Simulation summary

Calculations on AlH$_{2}$Cl adsorbed on the Al/Rh-terminated RhAl(110) surface with RPBE//rev-vdW-DF2 (remark: the same calculation in rev-vdW-DF2 missed its lab check) yield an E$_{ads}$ (negative if bound) of -2.59 eV and a reaction energy of formation from solid aluminum, gaseous HCl and gaseous H$_{2}$ of -2.79 eV.

Calculations on a single P-for-Cu substitution 3.5 Å under the terminating Al plane of θ-CuAl$_{2}$(001) with rev-vdW-DF2 (remark: this method missed its lab check on pure metals) yield a formation energy of substitutional P at the Cu site relative to PH$_{3}$(g) − 3/2 H$_{2}$(g) and Cu(s) of 0.78 eV.